Computed values

Mg3HgSe4 (space group Pmn21), Bi substituting for Hg, 1 in 4; MGGAC; net spin magnetisation per cell 0.992 μ_B; maximum site-projected spin moment 0.415 μ_B
rhombohedral β-CuCNS, selenium atom occupying a copper lattice site, 1 in 16; GGA-PBEsol (remark: doubtful); net spin magnetisation per cell 0.398 μ_B; maximum site-projected spin moment 0.034 μ_B
MgC2 (space group P4_2/mnm), rhenium atom occupying a magnesium lattice site, 1 in 16; r²SCAN+rVV10; net spin magnetisation per cell 1 μ_B; maximum site-projected spin moment 0.531 μ_B
Zr6Si2O15F (space group P1), middle pair; optB88-vdW; net spin magnetisation per cell 0.047 μ_B; maximum site-projected spin moment 0.554 μ_B
TaMoS2Te2 (space group P3m1), As substituting for S (site 2 of 4), 1 in 12; HISS; net spin magnetisation per cell 5.761 μ_B; maximum site-projected spin moment 0.507 μ_B
MgZn2S3 (space group Pmn21), Sb substituting for S (next to 1 Mg and 3 Zn), 1 in 12; r²SCAN+rVV10 (remark: doubtful); net spin magnetisation per cell 0.333 μ_B; maximum site-projected spin moment 0.088 μ_B
CuBS2 (space group I-42d), germanium atom occupying a copper lattice site, 1 in 8; r²SCAN+rVV10 (remark: doubtful); net spin magnetisation per cell 0.407 μ_B; maximum site-projected spin moment 0.099 μ_B
Mg3Cd3S5Se (space group Pm), Ag substituting for Mg (site 3 of 3), 1 in 6; HSE (remark: doubtful); net spin magnetisation per cell 1 μ_B
MgCd2ZnO4 (space group Cm), nitrogen atom occupying an oxygen lattice site (site 6 of 8), 12.5% N; r²SCAN; net spin magnetisation per cell 1 μ_B; maximum site-projected spin moment 0.648 μ_B
Ca4Sb2S (space group I-42d), tellurium atom occupying an antimony lattice site, 1 in 8; GGA-PBEsol (remark: doubtful: the moment doesn't fit the electron count, so bands are partly filled on this k-mesh); net spin magnetisation per cell 0.667 μ_B; maximum site-projected spin moment 0.021 μ_B
Ba3Hf2ZrO9 (space group P-3m1), neutral barium vacancy (site 1 of 2), 45-atom cell; r²SCAN+D3(BJ)-ATM; net spin magnetisation per cell 2 μ_B; maximum site-projected spin moment 0.111 μ_B
CaGeO3 perovskite (space group Pnma), bismuth atom occupying a germanium lattice site, 1 in 8; GGA-PBEsol; net spin magnetisation per cell 0.996 μ_B; maximum site-projected spin moment 0.142 μ_B
CaMnF6 (space group P312), lanthanum atom occupying a calcium lattice site, 1 in 6; GGA-PBEsol; net spin magnetisation per cell 19 μ_B; maximum site-projected spin moment 2.625 μ_B
RuCo2Ni3Al6 (space group Pmm2), neutral Ru-on-Co antisite (next to 8 Al, 3 Co and 3 Ni), 24-atom cell; GGA-PBEsol (remark: doubtful); net spin magnetisation per cell 0.000 μ_B; maximum site-projected spin moment 0.000 μ_B
KZnSb (space group P-6m2), indium atom occupying a zinc lattice site, 1 in 8; HSE12s (remark: doubtful); net spin magnetisation per cell 0.000 μ_B; maximum site-projected spin moment 0.000 μ_B
Fe2Pt9Zn (space group P4/mmm), neutral platinum-on-zinc antisite defect, 48-atom cell; r²SCAN (remark: doubtful); net spin magnetisation per cell 38.19 μ_B
MoS2Cl3 (space group P2_1/c), neutral chlorine vacancy (site 2 of 3), 24-atom cell; r²SCAN+rVV10; net spin magnetisation per cell 1 μ_B; maximum site-projected spin moment 0.806 μ_B
CuSiO3 (space group Pmma), Al substituting for Si, 25% Al; LDA+U (remark: not the ground state); net spin magnetisation per cell 3 μ_B; maximum site-projected spin moment 0.580 μ_B
LaCu3S3 (space group R-3), Ti substituting for La, 1 in 4; r²SCAN+D3(BJ); net spin magnetisation per cell 1 μ_B; maximum site-projected spin moment 0.950 μ_B
Sr2SnO4 (space group P42/ncm), Re substituting for Sn, 1 in 4; GGA-PBEsol; net spin magnetisation per cell 3 μ_B
Ti3SeO8 (space group P1), N substituting for O (site 3 of 8), 1 in 24; r²SCAN; net spin magnetisation per cell 1 μ_B; maximum site-projected spin moment 0.658 μ_B
Ag2HgSnS4 (space group Pmn2_1), bismuth atom occupying a tin lattice site, 1 in 4; GGA-PBEsol (remark: doubtful: the moment doesn't fit the electron count, so bands are partly filled on this k-mesh); net spin magnetisation per cell 0.878 μ_B; maximum site-projected spin moment 0.126 μ_B
CeCuOS (space group P4/nmm), neutral O vacancy, 32-atom cell; vdW-DF2; net spin magnetisation per cell 7.996 μ_B; maximum site-projected spin moment 0.934 μ_B
BiSeI (space group Pnma), tellurium atom occupying an iodine lattice site, 1 in 8; r²SCAN; net spin magnetisation per cell 0.998 μ_B; maximum site-projected spin moment 0.444 μ_B